First-principles data

According to rev-vdW-DF2, single-layer WSe2 encapsulated by one MoSe2 layer on each side in an AbA CaC AbA sequence (stacking sequence read from the bottom up, capital letters denote anions, lattice-matched by strain) (remark: not checked against measurements) has a VBM relative to the vacuum level above of -5.236 eV and an energy of the conduction band bottom with the top-side vacuum level set to zero of -4.170 eV.
According to r2SCAN+rVV10, a heterostructure of monolayer GaS on polar monolayer CuInP2S6 (√3×√3 GaS on the Cu-free side of the 1×1 polar layer, rotated 30°, polar layer strained to match and polarized away from the interface) (remark: not checked against measurements) has a valence band maximum relative to the vacuum above (at 0.47 of the way from Γ to M in the supercell's folded zone) of -6.414 eV, a projected weight of the highest-energy valence band state on layer 1 from the bottom of 8 %, a projected weight of the highest-energy valence band state on layer 2 from the bottom of 92 %, a lowest conduction band energy (at Γ of the folded supercell zone) minus the top vacuum energy of -4.689 eV, a contribution of layer 1 from the bottom to the conduction band minimum of 98 % and a contribution of layer 2 from the bottom to the conduction band minimum of 2 %.
At the rev-vdW-DF2 with spin-orbit coupling level, AbA/CaC/AbA-stacked 3-layer WS2 (stacking notation starts at the bottom, capitals mark anions) (remark: not checked against measurements) shows a valence band edge Ev at the zone centre relative to the vacuum above the top surface of -5.457 eV, a projected weight of the highest-energy valence band state on layer 1 from the bottom of 22 %, a projected weight of the highest-energy valence band state on layer 2 from the bottom of 56 %, a projected weight of the highest-energy valence band state on layer 3 from the bottom of 22 %, a conduction band edge at a fraction 0.53 of the path from Γ to K with respect to the vacuum level above the slab of -4.375 eV and a contribution of layer 1 from the bottom to the conduction band minimum of 22 %.
According to optB86b-vdW, a 180°-twisted PtS2 bilayer with AbC AcB stacking (+2% in-plane biaxial strain, sites labeled bottom to top, uppercase for anions and lowercase for cations) (remark: not checked against measurements) has a VBM relative to the vacuum level above of -5.926 eV and an energy of the conduction band bottom with the top-side vacuum level set to zero of -4.961 eV.
According to HSE06 on r2SCAN+rVV10 geometries, 2D SnSe (monolayer, SnS prototype) (-2% uniaxial armchair strain, no in-plane Poisson relaxation, optimization started from the polar phase) (remark: not checked against measurements) has a valence band maximum relative to the vacuum above (at 0.78 of the way from Γ to X) of -4.649 eV and a conduction band edge at a fraction 0.80 of the path from Γ to Y with respect to the vacuum level above the slab of -3.095 eV.
According to DFT-LDA, a 180°-twisted ZrSe2 bilayer with AbC AcB stacking (8 GPa out-of-plane compression, bottom-to-top site notation, anions capitalized) (remark: not checked against measurements) has a VBM relative to the vacuum level above of -5.578 eV and an energy of the conduction band bottom with the top-side vacuum level set to zero of -5.366 eV.
At the rev-vdW-DF2 level, a 180°-twisted SnS2 bilayer with AbC AcB stacking (+4% in-plane biaxial strain, sites labeled bottom to top, uppercase for anions and lowercase for cations) (remark: not checked against measurements) shows a VBM relative to the vacuum level above of -6.851 eV and an energy of the conduction band bottom with the top-side vacuum level set to zero of -5.701 eV.
According to rev-vdW-DF2, 4L-MoSe2 in the AbA-BcB-CbC-BcB configuration (stacking notation starts at the bottom, capitals mark anions) (remark: not checked against measurements) has a VBM relative to the vacuum level above of -5.252 eV and an energy of the conduction band bottom with the top-side vacuum level set to zero of -4.318 eV.
According to r2SCAN+rVV10, a bilayer of α-In2Se3-type In2S3 (fourfold side down) in AbBcA CbBaC stacking (stacking notation starts at the bottom, capitals mark anions) (remark: not checked against measurements; rough, as the gap is nearly or fully closed; a layer's own planes slip at some shifts, so it may keep its form only by symmetry) has a VB maximum at 0.25 of the Γ-to-M segment (upper vacuum level set to zero) of -7.409 eV, a projected weight of the highest-energy valence band state on layer 1 from the bottom of 0.00 %, a projected weight of the highest-energy valence band state on layer 2 from the bottom of 100 %, an E_CBM at Γ w.r.t. the vacuum above the top surface of -7.298 eV, a contribution of layer 1 from the bottom to the conduction band minimum of 96 % and a contribution of layer 2 from the bottom to the conduction band minimum of 4 %.
According to rev-vdW-DF2 with spin-orbit coupling, a 5-layer stack of WSe2 in AbA BcB CaC AcA CbC stacking (stacking notation starts at the bottom, capitals mark anions) (remark: not checked against measurements) has an E_VBM(K) − E_vac (top side) of -5.085 eV, a projected weight of the highest-energy valence band state on layer 1 from the bottom of 0.00 %, a projected weight of the highest-energy valence band state on layer 2 from the bottom of 0.00 %, a projected weight of the highest-energy valence band state on layer 3 from the bottom of 0.00 %, a projected weight of the highest-energy valence band state on layer 4 from the bottom of 1 % and a projected weight of the highest-energy valence band state on layer 5 from the bottom of 99 %.
At the HSE06 on r2SCAN+rVV10 geometries level, an α-In2Se3-type monolayer of In2Se3 (relaxed from a polar start, fourfold metal below and sixfold above) (remark: not checked against measurements; another form is lower than the polar one) shows a VB maximum at 0.30 of the Γ-to-M segment (upper vacuum level set to zero) of -6.961 eV and an E_CBM at Γ w.r.t. the vacuum above the top surface of -5.401 eV.
According to DFT-LDA, a 3-layer stack of GaSe in AbbA BccB AbbA stacking (stacking notation starts at the bottom, capitals mark anions) (remark: not checked against measurements) has a VBM relative to the vacuum level above of -5.405 eV and an energy of the conduction band bottom with the top-side vacuum level set to zero of -4.089 eV.
According to rev-vdW-DF2, a parallel bilayer of InSe in AbbA BccB stacking (under a vertical pressure of 2 GPa, sites lettered from the bottom, anions in capitals) (remark: not checked against measurements) has a VBM relative to the vacuum level above of -5.731 eV and an energy of the conduction band bottom with the top-side vacuum level set to zero of -4.892 eV.
According to rev-vdW-DF2, polar α-In2Se3-type monolayer Al2Se3 covered with a monolayer of WS2 (2×2 overlayer on a (√3×√3)R30° polar substrate strained to fit, tetrahedral side up, substrate P↑ (toward WS2)) (remark: not checked against measurements) has a VBM relative to the vacuum level above of -4.671 eV and an energy of the conduction band bottom with the top-side vacuum level set to zero of -4.052 eV.
According to rev-vdW-DF2 with spin-orbit coupling, a 5-layer stack of MoS2 in AbA BcB CbC BcB CaC stacking (stacking notation starts at the bottom, capitals mark anions) (remark: not checked against measurements) has a valence band edge Ev at the zone centre relative to the vacuum above the top surface of -5.602 eV, a projected weight of the highest-energy valence band state on layer 1 from the bottom of 4 %, a projected weight of the highest-energy valence band state on layer 2 from the bottom of 20 %, a projected weight of the highest-energy valence band state on layer 3 from the bottom of 34 %, a projected weight of the highest-energy valence band state on layer 4 from the bottom of 32 % and a projected weight of the highest-energy valence band state on layer 5 from the bottom of 10 %.
According to optB86b-vdW, a bilayer of α-In2Se3-type Ga2Se3 (fourfold side down) in AbBcA CaAbC stacking (stacking notation starts at the bottom, capitals mark anions) (remark: not checked against measurements; rough, as the gap is nearly or fully closed) has a VBM relative to the vacuum level above of -6.141 eV and an energy of the conduction band bottom with the top-side vacuum level set to zero of -6.092 eV.
At the optB86b-vdW level, a WS2/MoS2/WS2 trilayer with AbA CaC AcA stacking (bottom to top) (stacking sequence read from the bottom up, capital letters denote anions, lattice-matched by strain) (remark: not checked against measurements) shows a VBM relative to the vacuum level above of -5.469 eV and an energy of the conduction band bottom with the top-side vacuum level set to zero of -4.345 eV.
At the HSE06 on r2SCAN+rVV10 geometries level, a parallel bilayer of ZrS2 on GaSe in AbbA CaB stacking (sites lettered from the bottom, anions in capitals, strained to a common lattice) (remark: not checked against measurements) shows a valence-band maximum (VBM) energy referenced to the upper vacuum level, at a fraction 0.17 of the path from Γ to K of -6.276 eV, a projected weight of the highest-energy valence band state on layer 1 from the bottom of 92 %, a projected weight of the highest-energy valence band state on layer 2 from the bottom of 8 %, a M-point conduction-band minimum (CBM) measured from the upper-surface vacuum level of -5.045 eV, a contribution of layer 1 from the bottom to the conduction band minimum of 1 % and a contribution of layer 2 from the bottom to the conduction band minimum of 99 %.
According to rev-vdW-DF2, a bilayer of MoSSe (S-Mo-Se from the bottom) on MoSe2 in AbA BaB stacking (sites lettered from the bottom, anions in capitals, strained to a common lattice) (remark: not checked against measurements) has a VBM relative to the vacuum level above of -4.823 eV and an energy of the conduction band bottom with the top-side vacuum level set to zero of -3.999 eV.
According to r2SCAN+rVV10, an antiparallel bilayer of WSi2N4 in AbBcBbA BaAcAaB stacking (sites lettered from the bottom, anions in capitals) (remark: not checked against measurements) has a valence band edge Ev at the zone centre relative to the vacuum above the top surface of -5.170 eV, a projected weight of the highest-energy valence band state on layer 1 from the bottom of 50 %, a projected weight of the highest-energy valence band state on layer 2 from the bottom of 50 %, a conduction band edge at K with respect to the vacuum level above the slab of -2.960 eV, a contribution of layer 1 from the bottom to the conduction band minimum of 50 % and a contribution of layer 2 from the bottom to the conduction band minimum of 50 %.
At the rev-vdW-DF2 level, the ZrS2 (top)/H-MoTe2 (bottom) bilayer with antiparallel alignment and AbA BaC stacking (stacking sequence read from the bottom up, capital letters denote anions, lattice-matched by strain) (remark: not checked against measurements; rough, as the gap is nearly or fully closed) shows a VBM relative to the vacuum level above of -5.603 eV and an energy of the conduction band bottom with the top-side vacuum level set to zero of -5.607 eV.
According to rev-vdW-DF2 with spin-orbit coupling, a parallel bilayer of boron phosphide on MoS2 in AbA Ca stacking (stacking sequence read from the bottom up, capital letters denote anions, lattice-matched by strain) (remark: not checked against measurements) has an E_VBM(K) − E_vac (top side) of -5.295 eV, a projected weight of the highest-energy valence band state on layer 1 from the bottom of 8 %, a projected weight of the highest-energy valence band state on layer 2 from the bottom of 92 %, a conduction band edge at K with respect to the vacuum level above the slab of -4.366 eV, a contribution of layer 1 from the bottom to the conduction band minimum of 11 % and a contribution of layer 2 from the bottom to the conduction band minimum of 89 %.
At the r2SCAN+rVV10 level, polar α-In2Se3-type monolayer Ga2S3 covered with a monolayer of MoS2 (2×2 overlayer on a (√3×√3)R30° polar substrate strained to fit, tetrahedral side up, substrate P↑ (toward MoS2)) (remark: not checked against measurements) shows a valence band maximum relative to the vacuum above (at 0.50 of the way from Γ to K in the supercell's folded zone) of -5.818 eV, a projected weight of the highest-energy valence band state on layer 1 from the bottom of 100 %, a projected weight of the highest-energy valence band state on layer 2 from the bottom of 0.00 %, a conduction band minimum relative to the vacuum above (at K in the supercell's folded zone) of -4.383 eV, a contribution of layer 1 from the bottom to the conduction band minimum of 0.00 % and a contribution of layer 2 from the bottom to the conduction band minimum of 100 %.
At the r2SCAN+rVV10 level, a 4-layer stack of BN in Ab Ba Ab Ba stacking (stacking notation starts at the bottom, capitals mark anions) (remark: not checked against measurements) shows a valence-band maximum (VBM) energy referenced to the upper vacuum level, at a fraction 0.93 of the path from Γ to K of -6.081 eV, a projected weight of the highest-energy valence band state on layer 1 from the bottom of 18 %, a projected weight of the highest-energy valence band state on layer 2 from the bottom of 32 %, a projected weight of the highest-energy valence band state on layer 3 from the bottom of 32 %, a projected weight of the highest-energy valence band state on layer 4 from the bottom of 18 % and a M-point conduction-band minimum (CBM) measured from the upper-surface vacuum level of -1.194 eV.